Simulation summary

## ZnInGaO$_{4}$ (indium gallium zinc oxide) (R3m), Fe substitutional on In (Fe$_{In}$), modeled as ordered, 1 x 10^20 defects per cm^3 of charge +2 and 3 unpaired spins, ignoring phonon scattering by free carriers, mean over all directions
HSE06 (partly with r2SCAN force constants) + T-matrix and Boltzmann transport results
remark: the same calculation in r2SCAN missed its lab check on dopants that give free carriers; the defect's scattering is probably a little low; leaves out scattering by the defect's spin or reorientation; the change in the bonds probably reaches beyond the atoms calculated; the real, disordered material conducts heat much less well
lattice thermal conductivity at 300 K (with only the defect's force-constant change): 21.1 W/(m K)

## periclase (magnesium oxide), Ti substitutional on Mg (Ti$_{Mg}$), 1E20 defects/cc, defect charge +2, free-carrier scattering off
HSE06 (partly with r2SCAN force constants) + T-matrix and Boltzmann transport results
remark: the same calculation in r2SCAN missed its lab check on dopants that give free carriers; the defect's scattering is probably a little low
lattice thermal conductivity at 300 K (with only the defect's force-constant change): 46.3 W/(m K)

## zinc-blende GaAs (F-43m)
r2SCAN + Boltzmann transport (3- and 4-phonon scattering) results
remark: only informally compared with measurements
lattice thermal conductivity at 300 K (isotopically pure): 43.6 W/(m K)

## zinc-blende boron phosphide (F-43m), Li interstitial (Li$_{i}$), 1E20 defects/cc, defect charge +1, free-carrier scattering off
HSE06 (partly with r2SCAN force constants) + T-matrix and Boltzmann transport results
remark: the same calculation in r2SCAN missed its lab check on dopants that give free carriers
lattice thermal conductivity at 300 K (free paths limited by boundaries to 20 nm): 31.9 W/(m K)
lattice thermal conductivity at 300 K (free paths limited by boundaries to 100 nm): 89.7 W/(m K)
lattice thermal conductivity at 300 K (free paths limited by boundaries to 1000 nm): 223 W/(m K)

## α-alumina (R-3c), Se substitutional on O (Se$_{O}$), uncharged defects at 1E20/cm3, mean over crystal directions
HSE06 (partly with r2SCAN force constants) + T-matrix and Boltzmann transport results
remark: the same calculation in r2SCAN missed its lab check
lattice thermal conductivity at 300 K (free paths limited by boundaries to 20 nm): 10.1 W/(m K)
lattice thermal conductivity at 300 K (free paths limited by boundaries to 100 nm): 15.3 W/(m K)
lattice thermal conductivity at 300 K (free paths limited by boundaries to 1000 nm): 22.0 W/(m K)

## C (Fd-3m), Co on C's site, charge +1, no free-carrier scattering, 1e20 defects/cm³
HSE06 (partly with r2SCAN force constants) + T-matrix and Boltzmann transport results
remark: the same calculation in r2SCAN missed its lab check on dopants that give free carriers; from a small supercell, whose images affect the defect strongly
lattice thermal conductivity at 300 K (with only the defect's mass change): 729 W/(m K)
lattice thermal conductivity at 300 K (with only the defect's force-constant change): 1100 W/(m K)

## c-indium oxide, Mg substitutional on In (Mg$_{In}$), In site with C2 symmetry, charge state +1, free-carrier scattering neglected, defect concentration 1 × 10²⁰ cm⁻³
PBEsol (partly with r2SCAN force constants) + T-matrix and Boltzmann transport results
remark: the same calculation in r2SCAN missed its lab check on dopants that give free carriers; the defect's scattering is probably a little low
lattice thermal conductivity at 300 K (with only the defect's force-constant change): 11.1 W/(m K)

## tetragonal germanium dioxide, Si substitutional on Ge (Si$_{Ge}$), neutral point defects, number density 1·10²⁰ cm⁻³
r2SCAN + T-matrix and Boltzmann transport results
remark: this method missed its lab check
lattice thermal conductivity at 300 K (perpendicular to c): 41.9 W/(m K)
lattice thermal conductivity at 300 K (along c): 65.0 W/(m K)

## α-gallium oxide (R-3c), Si substitutional on Ga (Si$_{Ga}$), 1E20 defects/cc, defect charge +1, free-carrier scattering off
HSE06 (partly with r2SCAN force constants) + T-matrix and Boltzmann transport results
remark: the same calculation in r2SCAN missed its lab check on dopants that give free carriers; the defect's scattering is probably a little low
lattice thermal conductivity at 300 K (perpendicular to c): 13.4 W/(m K)
lattice thermal conductivity at 300 K (along c): 14.7 W/(m K)

## wurtzite beryllium oxide, vacant O lattice site, uncharged defects at 1E20/cm3, mean over crystal directions
HSE06 (partly with r2SCAN force constants) + T-matrix and Boltzmann transport results
remark: the same calculation in r2SCAN missed its lab check; a lower structure may have been missed; this charge state may not be the stable one
lattice thermal conductivity at 300 K (free paths limited by boundaries to 20 nm): 49.1 W/(m K)
lattice thermal conductivity at 300 K (free paths limited by boundaries to 100 nm): 116 W/(m K)
lattice thermal conductivity at 300 K (free paths limited by boundaries to 1000 nm): 197 W/(m K)

## BN (boron nitride) (F-43m), Mg substitutional on B (Mg$_{B}$), defect density 1e20 cm-3, +1 charge state, 2 unpaired spins, electron-phonon scattering not included
HSE06 (partly with r2SCAN force constants) + T-matrix and Boltzmann transport results
remark: the same calculation in r2SCAN missed its lab check on dopants that give free carriers; the defect's scattering is probably a little low; leaves out scattering by the defect's spin or reorientation; rough, as its spin state depends on the k-points
lattice thermal conductivity at 300 K (free paths limited by boundaries to 20 nm): 55.6 W/(m K)
lattice thermal conductivity at 300 K (free paths limited by boundaries to 100 nm): 130 W/(m K)
lattice thermal conductivity at 300 K (free paths limited by boundaries to 1000 nm): 228 W/(m K)

## monoclinic HfO2 (P21/c), interstitial Fe, charge +3, 3 unpaired electrons, no free-carrier scattering, 1e20 defects/cm³, axes a < b < c
PBEsol (partly with r2SCAN force constants) + T-matrix and Boltzmann transport results
remark: the same calculation in r2SCAN missed its lab check on dopants that give free carriers; the defect's scattering is probably a little low; leaves out scattering by the defect's spin or reorientation; the host's anharmonic force constants fit less well than usual
lattice thermal conductivity at 300 K (along a): 10.3 W/(m K)
lattice thermal conductivity at 300 K (along b): 11.5 W/(m K)
lattice thermal conductivity at 300 K (perpendicular to a and b): 8.94 W/(m K)

## 4H-silicon carbide, Ga substitutional on Si (Ga$_{Si}$), 4H phase, 1×10²⁰ cm⁻³ defects on Si h sites, charge state -1, without free-carrier scattering, orientationally averaged
PBEsol (partly with r2SCAN force constants) + T-matrix and Boltzmann transport results
remark: the same calculation in r2SCAN missed its lab check on dopants that give free carriers; the defect's scattering is probably a little low; from a small supercell, whose images affect the defect strongly
lattice thermal conductivity at 300 K (free paths limited by boundaries to 20 nm): 25.3 W/(m K)
lattice thermal conductivity at 300 K (free paths limited by boundaries to 100 nm): 54.9 W/(m K)
lattice thermal conductivity at 300 K (free paths limited by boundaries to 1000 nm): 101 W/(m K)

## zinc-blende GeSi (F-43m), Cu substitutional on Ge (Cu$_{Ge}$), modeled as ordered, charge state q = -1, no phonon scattering by electrons or holes
HSE06 (partly with r2SCAN force constants) + T-matrix and Boltzmann transport results
remark: the same calculation in r2SCAN missed its lab check on dopants that give free carriers; rough, as its electronic state depends on the k-points; the real, disordered material conducts heat much less well; the force constants are rough
lattice thermal conductivity at 300 K (1e17 defects/cm³): 130 W/(m K)
lattice thermal conductivity at 300 K (1e18 defects/cm³): 113 W/(m K)
lattice thermal conductivity at 300 K (1e19 defects/cm³): 73.4 W/(m K)
lattice thermal conductivity at 300 K (1e20 defects/cm³): 30.3 W/(m K)

## tetragonal rutile tin dioxide, H interstitial (H$_{i}$), +1 charge state, excluding phonon scattering by free carriers, isotropic average
HSE06 (partly with r2SCAN force constants) + T-matrix and Boltzmann transport results
remark: the same calculation in r2SCAN missed its lab check on dopants that give free carriers; the defect's scattering is probably a little low
lattice thermal conductivity at 300 K (1e17 defects/cm³): 47.7 W/(m K)
lattice thermal conductivity at 300 K (1e18 defects/cm³): 47.7 W/(m K)
lattice thermal conductivity at 300 K (1e19 defects/cm³): 47.1 W/(m K)
lattice thermal conductivity at 300 K (1e20 defects/cm³): 42.6 W/(m K)
lattice thermal conductivity at 300 K (1e21 defects/cm³): 26.5 W/(m K)

## cubic boron arsenide (F-43m), W substitutional on B (W$_{B}$), charge state -1, off-site W (interstitial–vacancy-like), free-carrier scattering neglected, defect concentration 1×10²⁰ cm⁻³
PBEsol (partly with r2SCAN force constants) + T-matrix and Boltzmann transport results
remark: the same calculation in r2SCAN missed its lab check on dopants that give free carriers; rough, as its electronic state depends on the k-points; sensitive to a small gap between the defect's levels
lattice thermal conductivity at 300 K (with only the defect's mass change): 120 W/(m K)
lattice thermal conductivity at 300 K (with only the defect's force-constant change): 75.6 W/(m K)